Simulation summary

DFT (LDA) gives cubic ZrCo₅ in F-43m, #216 a magnetization M of 0.97 μB/atom.
DFT (LDA) gives orthorhombic aluminum arsenate in Cmmm, #65 (remark: doubtful: it includes the strain energy of another functional's geometry) a ΔE relative to I-4 of -131.5 meV atom⁻¹.
DFT-PBEsol predicts that triclinic Rb₂As₂Cl₃F₅ in P1, #1 has a static εr of 7.2.
PET-OMat-S (machine-learned potential) predicts that trigonal Au₂ZrP₂ in P-3m1, #164 has an E_form of -0.40 eV per atom.
DFT (LDA) gives Sr3FeO in Pm-3m an average DOS within approximately ±0.4 eV of the Fermi level of 1.333 states/eV per atom, a spin polarization ratio near the Fermi energy of -61.03 % and a maximum spin magnetic moment on a single atom of 2.822 μB.
HISS gives hexagonal TaCuGe in P6₃/mmc, #194 (cell parameters taken from ZrCuGe) a theoretical band gap of 0.00 eV.
DFT-HSE06 predicts that orthorhombic silver chromite in Cmcm, #63 has a maximum phonon frequency at Γ (simulation cell) of 691.3 cm-1 and a maximum spin magnetic moment on a single atom of 2.614 μB.
Experiment gives CdS (phase not stated) a refractive index of 2.5 (average over directions). Experiment gives CdS (wurtzite, P63mc) an electronic permittivity of 5.4. DFT-r2SCAN gives tetragonal cadmium sulfide in P4₂/mnm, #136 a wavenumber of the lowest-lying optical phonon at the Brillouin zone centre (negative if imaginary) of 16.90 cm-1, a direction-averaged optical dielectric constant of 5.163 and an isotropically averaged refractive index n(λ → ∞) of 2.272.
DFT-HSE06 predicts that LaY2LuO6 in P3m1 has an elastic modulus C13 of 97.44 GPa, an elastic modulus C33 of 171.3 GPa, an elastic modulus C44 of 79.15 GPa, an isotropic Poisson ratio (VRH) of 0.377, a longitudinal sound speed in the polycrystalline material of 5.299 km s⁻¹ and a polycrystalline transverse sound velocity of 2.354 km s⁻¹.
DFT-PBEsol predicts that RbK2LuBr6 in R3 (remark: without LO-TO splitting) has a highest optical phonon frequency at Γ of 164 cm-1.
HSE03 predicts that rhombohedral CoRh₃O₈ in R-3m, #166 has a magnetization M of 0.33 μB/atom.
optB88-vdW predicts that monoclinic Al₂Se₅ in C2/m, #12 (-3% strain along the [010] axis, no transverse cell relaxation) has a total energy per atom referenced to zero strain of 7.136 meV atom⁻¹ and a uniaxial stress (+ tensile, − compressive) of -2.983 GPa.